one Pb atom on free-standing monolayer h-BN with a six-atom hole (one ring), where it lands
functional: r²SCAN+rVV10
Bader charge of Pb: 0.82 e
Hirshfeld moment of Pb: 0.00 μB
net spin moment: 0.0 μB
shortest Pb-N distance: 2.19 Å

ZrSiO4 (I41/amd), La on Zr's site next to interstitial H, charge +2, spin 1, about C1 symmetry, nucleus: O with 1 Si at 1.64 Å and 1 Zr at 2.09 Å, 6.8 Å from the atom with the most spin
functional: HSE06
remark: the defect's images may have set the spin's place
isotropic ¹⁷O hyperfine coupling a: -33.0 MHz
axial ¹⁷O hyperfine coupling b (A∥ = a + 2b): -42.3 MHz
quadrupole coupling eQVzz/h of ¹⁷O: -8.36 MHz
field-gradient asymmetry η: 0.85
net spin on the atom (in its Voronoi cell): 0.517 electrons
net s spin on the atom (in its PAW sphere): 0.012 electrons

a bilayer of WSSe (Se-W-S from the bottom) on WSSe (S-W-Se from the bottom) sliding from AbA BcB to AbA CaC stacking, at -2% biaxial strain, sites lettered from the bottom, anions in capitals
functional: rev-vdW-DF2
remark: not checked against measurements; sensitive to the choice of valence shells
energy of a shear domain wall (Frenkel-Kontorova model): 0.956 eV/nm
energy of a tensile domain wall (Frenkel-Kontorova model): 1.501 eV/nm
width of a tensile domain wall (Frenkel-Kontorova model): 7.45 nm

gas-phase proton-transfer ligand exchange between MoOCl3 and (CH3)3CNH2 forming MoO((CH3)3CNH)Cl2 + HCl
functional: r²SCAN-D4//ωB97X-D3(BJ)
remark: the same calculation in ωB97M-V missed its lab check on activation energies
activation enthalpy at 298 K (from separated reactants, doublet path): 13.1 kJ/mol

TiSi2 (Cmcm), free-standing 0.78 nm diameter [100] nanowire, 12 atoms per repeat, as Ti4Si8, 300 K, current along the wire, by projection on atomic spheres
functional: r2SCAN
remark: magnetic here, unlike the bulk, perhaps spuriously
share of the ballistic conductance (on the undercoordinated atoms): 97.0 %

zirconium diffusing along a symmetric Σ3 (111)[1-10] tilt boundary in FCC copper
functional: RPBE
remark: the same calculation in r2SCAN missed its lab check
energy of the substitutional Zr above the most stable state of Zr there: 0.00 eV
energy of the pair of substitutional Zr and a vacancy on Cu sites above the most stable state of Zr there: 0.77 eV

α-cristobalite SiO2(101) with 4.9 single silanols per nm², surface O atom (bonded to Si, and to Ni of the adsorbate; level with the adsorbate-free surface's top heavy atom) beside the adsorbed product of the step O-Ni(C5H5)* + HCOOH → O-Ni(O2CH)* + CpH (earlier: NiCp2 binds at O-H and loses Cp as CpH), coverage 0.61 per nm²
functional: r²SCAN on r²SCAN+rVV10 geometries
remark: the product may have lower forms
Bader charge of O (ground state): -1.43 e
Bader charge of O (with the core hole, counting its charge): -0.82 e

HCHO* → HCO* + H* on Ru(0001) precovered with 2.0 CH2CHCHCH2/nm², 1.02 nm² cell
functional: RPBE//rev-vdW-DF2
remark: an adsorbed state may be short-lived
reverse activation barrier from the separately adsorbed products: 0.64 eV

Y (P63/mmc), cleavage on the (0001) plane, cut between atomic planes 2.85 Å apart
functional: r2SCAN
remark: not checked against measurements; a lower, probably false magnetic state was set aside
relaxed work of separation (both faces together, in the 1×1 cell): 2.22 J/m²
rigid work of separation (both faces together, unrelaxed): 2.22 J/m²
peak traction (in rigid separation): 8.34 GPa
opening at the peak traction: 1.15 Å
rigid work of separation per broken bond: 0.54 eV

MoC (P-6m2), Na diffusion via vacancies, on Mo's site, paired with a vacancy of Mo, rich limits set by the pure elements or spontaneous vacancies, ignoring other compounds
functional: RPBE on r²SCAN geometries
remark: the same calculation in r2SCAN missed its lab check; diffusion in real samples may be far faster
activation energy of diffusion with equilibrium vacancies (Mo-rich): 7.90 eV
activation energy of diffusion with equilibrium vacancies (C-rich): 7.53 eV

Ga7AlAs8 (F-43m), Pb on Al's site, an ordered alloy
functional: DD-RSH-CAM
remark: spin-orbit coupling matters here, and is left out; this method missed its lab check
transition level above valence band (+1/0): 1.50 eV
transition level below conduction band (+1/0): 0.21 eV

gas-phase conversion of PtCl2(CO)2 to Pt(CH3CH2O)Cl(CO)2 via protonolysis by CH3CH2OH with release of HCl
functional: transition-state theory with Eckart tunneling on PW6B95-D3(BJ)//ωB97X-D3(BJ)
remark: the same calculation in ωB97M-V missed its lab check on rates
log10 of the rate constant in cm³ molecule⁻¹ s⁻¹ (100 °C, high-pressure limit): -28.0
log10 of the rate constant in cm³ molecule⁻¹ s⁻¹ (200 °C, high-pressure limit): -25.3
log10 of the rate constant in cm³ molecule⁻¹ s⁻¹ (300 °C, high-pressure limit): -23.5
log10 of the rate constant in cm³ molecule⁻¹ s⁻¹ (400 °C, high-pressure limit): -22.2

gallium diffusion along the Σ11 (113)[1-10] symmetric tilt grain boundary in face-centered cubic rhodium
functional: PBEsol
remark: the same calculation in r2SCAN missed its lab check
segregation energy from its most stable site in bulk Rh (negative if bound): -0.20 eV

GaN (P63mc), recoiling N atom, wurtzite structure, bonded to 4 Ga, 192-atom cell at 0 K, kicked along [0.45 -1 0.55 0.56], 32° from pointing at a bonded neighbour, on a line that passes 1.0 Å from the Ga atom 1.6 Å ahead, one trajectory after a recoil of 15.7 eV
functional: r2SCAN
remark: not checked against measurements
potential energy over the perfect crystal's (at the trajectory's highest frame): 13.72 eV

non-crystalline In–Ga–Zn oxide with [In]:[Ga]:[Zn] = 1:3:6, Zn atom (bonded to 4 O; 2.13 Å from the defect) at an O vacancy (charge +2; the missing O was bonded to 1 Ga and 3 Zn; nearest metals Zn at 2.0 Å, Zn at 2.1 Å, Zn at 2.1 Å, Ga at 2.5 Å and Zn at 3.2 Å)
functional: r2SCAN
remark: not checked against measurements; a learned potential made the glass; without the cell's charged background, about 0.2 eV higher per unit of positive charge; with the core hole its sign may differ
initial-state Zn 1s binding-energy shift (relative to its element's mean in the defect-free film): 0.50 eV
initial-state Zn 1s binding-energy shift (relative to the same atom without the defect): 0.11 eV

the aqueous cleavage of the Si-Si bond of SiH2-Si on an edge of a ten-atom cage cut from silicon and capped with H, as on a (100) face (a cluster model of silicon) by HF, 3 further explicit waters, etchant at 1 mol/L, associative path
functional: PBE0-D3(BJ)/SMD//B3LYP-D4
remark: this method missed its lab check; no saddle was found, so a constrained structure stands in for it
Gibbs energy of the second transition state relative to the separated reactants (Si-Si breaks, 25 °C): 97.1 kJ/mol

amorphous Al2O3 between TiN(001) electrodes with 5.2 more O per nm², Al atom (bonded to 3 O at 1.75 to 1.86 Å and 1 N at 1.83 Å; bonded to the added N; 2.9 Å into the amorphous Al2O3 from the electrode's outer plane) at N on O's site (1.9 Å into the amorphous Al2O3 from the electrode's outer plane) in a stack
functional: PBEsol ΔSCF on r²SCAN geometries
remark: atoms' shifts narrowly missed their lab check; one small model of the interface; the stack has a lower, rebuilt form; the oxide's binding energies are probably too high
core-level Al 2p binding energy (from the Fermi level, calibrated to one measured line): 73.65 eV

non-crystalline In-Zn oxide of metal composition In:Zn = 2:1, O atom (bonded to 4 In; 3.03 Å from the defect) at interstitial H (charge -1; as a hydroxyl; nearest metals Zn at 2.5 Å, In at 2.5 Å, Zn at 2.5 Å, In at 2.9 Å and Zn at 3.1 Å)
functional: r2SCAN
remark: such values missed their lab check; a learned potential made the glass; it may ionize in a larger cell; metals trap two of the electrons, and in HSE06 such forms are almost never as stable as charge +1
quadrupole coupling C_Q of ¹⁷O: 1.34 MHz
field-gradient asymmetry η: 0.61

amorphous In-Ga-Zn oxide (In:Ga:Zn = 4:2:3), In atom (with a share of the trapped electrons; neighbours O at 2.13, 2.18, 2.36, 2.38 and 2.58 Å; nearest metal In at 2.84 Å; 1.78 Å from the defect) at an O vacancy holding one H (charge -1; as H on metal; the missing O was bonded to 2 In and 1 Ga; nearest metals In at 1.8 Å, In at 1.8 Å, Ga at 2.1 Å, In at 3.1 Å and Ga at 3.2 Å)
functional: r2SCAN
remark: such values missed their lab check, which had only other elements; a learned potential made the glass; it may ionize in a larger cell; metals trap two of the electrons, and in HSE06 such forms are almost never as stable as charge +1
quadrupole coupling C_Q of ¹¹⁵In: 226 MHz
field-gradient asymmetry η: 0.48

gaseous Pd(MeCp)(allyl)⁺, doublet, cation of: (allyl)(methylcyclopentadienyl)palladium
functional: ωB97X-D3(BJ)
zero-point energy: 4.995 eV

(0001) surface of β-Si3N4 bearing 6.0 NH2 and 6.0 NH per square nanometer, band of the N-H stretch of hydrogen-bonded NH bonded to two Si (one mode per cell) at the reacting site after the step N-H* + B2H6 → N-B2H5* + H2, 1.5 nm² cell
functional: r²SCAN+rVV10
remark: such values missed their lab check in r2SCAN+rVV10; the product may have lower forms; rough for a hydrogen-bonded group
anharmonic wavenumber (Morse estimate): 3120 cm-1

N2O* → N2* + O* on Ir(111) precovered with 9.7 O/nm², 1.03 nm² cell
functional: rev-vdW-DF2
remark: the layer rearranges into a higher form than its reference, and a lower one may exist; the search may have missed a lower arrangement of the layer
N-O distance in the transition state (breaking bond): 1.56 Å
magnitude of the transition state's imaginary frequency (rigid slab): 494 cm-1
net Bader charge on the adsorbate in the transition state: -0.65 e
zero-point correction to the forward barrier: -0.06 eV

non-crystalline In–Ga–Zn oxide with [In]:[Ga]:[Zn] = 2:3:1, O atom (bonded to 2 In and 2 Zn at 2.03 to 2.16 Å), defect-free, quenched sample 7
functional: r²SCAN with semicore states
remark: such values missed their lab check; a learned potential made the glass
quadrupole coupling C_Q of ¹⁷O: 3.06 MHz

the transition state of the gas-phase protolysis Ni(CH2CHCH2)Cp + CH3CH2OH → Ni(CH3CH2O)Cp + CH3CHCH2, triplet path
functional: ωB97X-D3(BJ)
magnitude of the imaginary frequency: 1362 cm-1
total Hirshfeld charge on the first reactant's atoms: 0.03 e
net spin population on the first reactant's atoms: 1.88

IrAl (Pm-3m), Ag_Al defect
functional: optB86b-vdW on r²SCAN geometries
remark: not checked against measurements; may not be converged with the cell's size
solution energy (against bulk Ag and bulk Al): 2.34 eV

non-crystalline In-Zn oxide of metal composition In:Zn = 1:1, O atom (bonded to 1 In and 3 Zn; 3.00 Å from the defect) at interstitial H (charge +1; as a hydroxyl; nearest metals In at 2.6 Å, In at 2.6 Å, In at 2.8 Å, Zn at 2.9 Å and Zn at 3.1 Å)
functional: HSE06 on r²SCAN geometries
remark: such values missed their lab check; a learned potential made the glass
quadrupole coupling C_Q of ¹⁷O: -1.68 MHz

unpassivated (010) face of β-Ga2O3, ordered monolayer of the amine C8H19N (R-NH2 → RNH2*, R = octyl), 4.37 molecules per nm², 3 per cell
functional: BEEF-vdW on rev-vdW-DF2 geometries
remark: not checked against measurements; the uncoated surface has a lower, rebuilt form; includes a rearrangement of the surface
reaction energy per molecule (from the uncoated surface and the gas, negative if favourable): -1.75 eV

hydrolysis of the Ge-H bond of GeH(SiH3)2-H (a cluster model of SiGe) by water assisted by H3PO4 in aqueous solution, 3 further explicit waters, etchant at 1 mol/L, direct path with no adduct
functional: ωB97M-V/SMD//B3LYP-D4
remark: this method missed its lab check; ωB97M-V's barriers for Ge and SiGe are far above those from measured etch rates
gas-phase electronic part of the Gibbs energy barrier at 25 °C: 62.3 kJ/mol
continuum solvation part of the Gibbs energy barrier at 25 °C: 34.2 kJ/mol
zero-point part of the Gibbs energy barrier at 25 °C: -0.4 kJ/mol
thermal enthalpy part of the Gibbs energy barrier at 25 °C: 0.6 kJ/mol
entropic (-TΔS) part of the Gibbs energy barrier at 25 °C: 53.1 kJ/mol

gaseous Mo(NtBu)2(OH), name: bis(tert-butylimido)(hydroxo)molybdenum
functional: G0W0@ωB97X-D3(BJ)//ωB97X-D3(BJ)
remark: not checked against measurements
binding energy of occupied level 7 (counted from the highest, with levels of like energy grouped): 11.8 eV
binding energy of occupied level 8 (counted from the highest, with levels of like energy grouped): 11.9 eV
binding energy of occupied level 9 (counted from the highest, with levels of like energy grouped): 12.0 eV
binding energy of occupied level 10 (counted from the highest, with levels of like energy grouped): 12.2 eV
binding energy of occupied level 11 (counted from the highest, with levels of like energy grouped): 12.2 eV
binding energy of occupied level 12 (counted from the highest, with levels of like energy grouped): 12.3 eV

acetic acid adsorbed on Ge(110), with one H on each top Ge atom, coverage 0.74 per nm², intact
functional: r²SCAN+rVV10
deformation energy of the surface: 0.01 eV
deformation energy of the adsorbate: 0.00 eV
interaction energy of the deformed adsorbate and surface: -0.28 eV
nonlocal dispersion term of the adsorption energy: -0.15 eV

hexagonal SiC (4H, P6₃mc) containing 7.6×10²⁰ Mg atoms/cm³ in place of 1.56% of the Si atoms, periodic array of neutral dopants, site beside 4 C (quasi-cubic), at the undoped r2SCAN lattice, site symmetry 3m, no spin-orbit coupling
functional: LAK on r²SCAN geometries
remark: not checked against measurements; another form is close in energy, and other methods may prefer it
magnetic moment per dopant: 2 μB
magnetic moment on Mg: 0.05 μB
magnetic moment on Mg's neighbors: 0.68 μB

wurtzite AlN, Ca_Al defect, charge 0, spin 1/2, about Cs symmetry, nucleus: N with 4 Al at 1.86 to 1.90 Å, 2.78 Å from the atom with the most spin, mean of 2 alike
functional: PBEsol on HSE06 geometries
isotropic ¹⁴N hyperfine coupling a: 1.91 MHz
axial ¹⁴N hyperfine coupling b (A∥ = a + 2b): 3.56 MHz
quadrupole coupling eQVzz/h of ¹⁴N: -0.09 MHz
net spin on the atom (in its Voronoi cell): 0.066 electrons